We ran mBEEF on P substituting for Ti (P(Ti)) in n = 2 Ruddlesden–Popper Ti2Sr3O7 (on 1 of 8 sublattice sites) (remark: doubtful: it includes the strain energy of another functional's geometry) and found that its energy of substitution is 5.39 eV. When MoTa3C4 in Pm-3m, no. 221 is calculated with MS-B86bl, the formation enthalpy is -0.38 eV per atom. When an In4NiSr(110) slab in Cmcm, no. 63 (4.3 Å slab) is calculated with r²SCAN, the surface energy per unit area is 0.83 J m-2. We ran PBEsol on Hg substituting for Ga in Mg2GaSbN4 in Pmn21 (1 in 4) and found that its net spin magnetic moment per cell is 0.999 μ_B and its maximum local spin moment is 0.243 μ_B.